First-principles data

1. a-ZnO-GeO2-WO3-Al2O3 (molar ratio 51.3:28.7:17.4:2.6): r2SCAN (remark: a learned potential made the glass) εs 10.6
2. a-Se58Sb28Ge14: r2SCAN (remark: a learned potential made the glass) εs 20.2
3. a-Te57Ge37As6: r2SCAN+rVV10 (remark: a learned potential made the glass) mass per unit volume 5.437 g/cm^3, E 24.4 GPa, average number of nearest neighbors per atom 2.84, average distance between bonded atoms 2.682 Å, formation energy E_f 0.0648 eV per atom
4. a-S58As42: a learned potential density (d) 3.027 g/cm^3, atomic number density 36.41 atoms/nm³, average number of nearest neighbors per atom 2.422
5. a-Ta2O5-Nb2O5-TiO2 (molar ratio 40:20:40): r2SCAN (remark: a learned potential made the glass) εs 21.8
6. a-Si0.58Y0.37Al0.05O0.82N0.65: r2SCAN with HSE06's shift (remark: a learned potential made the glass) calculated Tauc band gap 4.57 eV, refractive index at 633 nm 1.960
7. Zr58Si27Ti15 metallic glass: r2SCAN (remark: a learned potential made the glass) mass per unit volume 5.683 g/cm^3, average number of nearest neighbors per atom 11.9, average distance between bonded atoms 3.048 Å, formation energy E_f -0.419 eV per atom
8. a-La2O3-Nb2O5 (molar ratio 50:50): r2SCAN (remark: a learned potential made the glass) εs 23.3
9. amorphous Sn80In20 oxide: r2SCAN with HSE06's shift (remark: a learned potential made the glass) calculated Tauc band gap 2.13 eV, refractive index at 633 nm 2.091
10. a-Si0.78B0.22O1.15N0.49: r2SCAN (remark: a learned potential made the glass) εs 4.81
11. a-Se49S29As22: r2SCAN with HSE06's shift (remark: a learned potential made the glass) refractive index at 1550 nm 2.566
12. a-Al2O3-HfO2-Ta2O5 (molar ratio 27.5:55.1:17.4): r2SCAN+rVV10 (remark: a learned potential made the glass) mass per unit volume 7.325 g/cm^3, E 143 GPa, mean cation coordination number 5.68, average distance between bonded atoms 1.992 Å, formation energy E_f -3.36 eV per atom
13. a-TiO2-Nb2O5-TeO2 (molar ratio 74.3:4.7:20.9): r2SCAN+rVV10 (remark: a learned potential made the glass) mass per unit volume 4.238 g/cm^3, E 87.0 GPa, mean cation coordination number 5.15, average distance between bonded atoms 1.934 Å, formation energy E_f -2.81 eV per atom
14. a-Se56S31As13: r2SCAN (remark: a learned potential made the glass) εs 7.13
15. a-Sb46Se30Ge24: r2SCAN with HSE06's shift (remark: a learned potential made the glass) refractive index at 1550 nm 4.756
16. a-Te54S39Ge7: r2SCAN+rVV10 (remark: a learned potential made the glass) mass per unit volume 4.516 g/cm^3, E 17.4 GPa, average number of nearest neighbors per atom 2.28, average distance between bonded atoms 2.530 Å, formation energy E_f 0.0495 eV per atom
17. a-Sb50Te35As15: r2SCAN+rVV10 (remark: a learned potential made the glass) mass per unit volume 5.920 g/cm^3, E 25.6 GPa, average number of nearest neighbors per atom 2.81, average distance between bonded atoms 2.834 Å, formation energy E_f 0.0618 eV per atom
18. amorphous Fe55B33Zr12: r2SCAN (remark: a learned potential made the glass) mass per unit volume 6.899 g/cm^3, average number of nearest neighbors per atom 11.5, average distance between bonded atoms 2.469 Å, formation energy E_f -0.112 eV per atom
19. a-Ge49Se36Sb15: r2SCAN with HSE06's shift (remark: a learned potential made the glass; this method failed a lab check: Tauc gap, between like materials) calculated Tauc band gap 0.624 eV
20. a-S45Te30Ge20As5: r2SCAN with HSE06's shift (remark: a learned potential made the glass; this method failed a lab check: Tauc gap, between like materials) calculated Tauc band gap 1.02 eV
21. amorphous Si20Ge5S75: HSE06 (remark: a learned potential made the glass) calculated band gap excluding tail states 3.64 eV
22. a-ZnO-Ga2O3 (molar ratio 88.9:11.1): r2SCAN (remark: a learned potential made the glass) εs 11.8
23. a-S40Ge34Ga15Si11: r2SCAN+D3 (remark: a learned potential made the glass) energy of formation -0.245 eV per atom
24. a-Se50Te34Sb16: r2SCAN+rVV10 (remark: a learned potential made the glass) mass per unit volume 5.251 g/cm^3, E 16.9 GPa, average distance between bonded atoms 2.651 Å, formation energy E_f -0.00237 eV per atom
25. a-La2O3-Nb2O5-Ta2O5 (molar ratio 50:37:13): r2SCAN (remark: a learned potential made the glass) εs 23.3
26. a-Al2O3-Y2O3-SiO2-B2O3 (molar ratio 29.8:20.2:38.7:11.3): r2SCAN (remark: a learned potential made the glass) εs 9.10
27. a-B15H11N47Si27 (1.827 g/cc): r2SCAN+rVV10 (remark: a learned potential made the glass) E 103 GPa, average distance between bonded atoms 1.674 Å, formation energy E_f -0.854 eV per atom, calculated pressure -4.2 GPa
28. a-GeO2-SnO2-ZnO-WO3 (molar ratio 30:25:25:20): r2SCAN+rVV10 (remark: a learned potential made the glass) mass per unit volume 5.579 g/cm^3, E 69.7 GPa, mean cation coordination number 4.78, average distance between bonded atoms 1.914 Å, formation energy E_f -1.82 eV per atom
29. a-GeO2-TiO2-Nb2O5-HfO2 (molar ratio 46.4:29.8:10.5:13.3): r2SCAN (remark: a learned potential made the glass) εs 13.0
30. amorphous In31Zn26Ge23W20 oxide: r2SCAN (remark: a learned potential made the glass) εs 14.4
31. a-H0.5Si0.3N0.2 (1.970 g/cc): r2SCAN (remark: a learned potential made the glass) εs 5.81
32. a-C65B25N10 (3.268 g/cc): r2SCAN+rVV10 (remark: a learned potential made the glass) E 741 GPa, average number of nearest neighbors per atom 4.00, average distance between bonded atoms 1.554 Å, formation energy E_f 0.369 eV per atom, calculated pressure 26 GPa